Computed values

DFT (r2SCAN) predicts that a (100)-oriented ordered Ge<sub>0.5</sub>Si<sub>0.5</sub>C surface (Ama2) (10.6 Å thick) has a N(E) within ~0.2 eV of E<sub>F</sub> of 0.233 states/eV per atom.
DFT (r2SCAN) gives Ge<sub>2</sub>Si<sub>5</sub>C (Cm) a N(E) within ~0.4 eV of E<sub>F</sub> of 0.055 states/eV per atom.
hybrid DFT (HSE06) predicts that a neutral O interstitial in Y6RuI10 (P-1) (34-atom cell) has a greatest distance moved by any host atom of 0.453 angstrom.
hybrid DFT (HSE06) gives a (11-20)-oriented ordered Sn<sub>0.25</sub>Ge<sub>0.75</sub>S<sub>0.5</sub>Se<sub>0.5</sub> surface (R3m) (9.8 Å thick) a CBM depth below vacuum of 3.88 eV.